First-principles data

GeSi2C2 in R3m, at 6 GPa
functional: LDA
D(E) averaged from about 0.2 eV below to about 0.2 eV above EF: 0.205 states/eV per atom

InGa2AlO6 in R3, +3% uniaxial strain along [0001]
functional: PBEsol
strain energy Es: 6.802 meV/atom
applied uniaxial stress (σ > 0 for tension): 7.727 GPa